Calculated properties

bare Ru(0001) versus amorphous Si3N4 with 4.3 F and 4.3 NH per nm², initial uptake of tricarbonyl(trimethylenemethane)ruthenium with no inhibitor, precursor supplied at 10 Pa by transition-state theory on r²SCAN+rVV10 (no better than guessing on published processes) (remark: this method missed its lab check on sticking probabilities; first steps on ideal surfaces, not a film's selectivity; one patch of a glass that a learned potential made; the slab has a lower form; this approach missed its lab check on selectivity; uptake on Ru(0001) may be too high; uptake on fluorinated Si3N4 may be too low) => log10 of the uptake rate on Ru(0001) over that on fluorinated Si3N4 (150 °C) 15.0